DFT results

Q: What does DD-PBE0 on HSE06 geometries give for the C–Mg complex (C_Al–Mg_Al) in sapphire (Al2O3) (charge -1, spin 1/2, about C1 symmetry, nucleus: O with 1 C at 1.40 Å and 3 Al at 1.93 to 2.23 Å, 1.4 Å from the atom with the most spin)?
A: The isotropic ¹⁷O hyperfine constant A_iso is -36.5 MHz, the axial component of the ¹⁷O hyperfine tensor, (A∥ − A_iso)/2 is -12.2 MHz, the ¹⁷O quadrupole coupling constant is -9.51 MHz and the N↑ − N↓ in the atom's Voronoi cell is 0.060 electrons.

Q: What does r2SCAN on HSE06 geometries give for Os substituting for Hf (Os_Hf) in baddeleyite-type HfO2 (charge +2, spin 1, about C1 symmetry, nucleus: O with 1 Os at 2.01 Å and 3 Hf at 2.19 to 2.32 Å, 2.01 Å from the atom with the most spin) (remark: in a test radical the isotropic part was over 25% off the all-electron value)?
A: The isotropic ¹⁷O hyperfine constant A_iso is -6.19 MHz and the axial component of the ¹⁷O hyperfine tensor, (A∥ − A_iso)/2 is -3.93 MHz.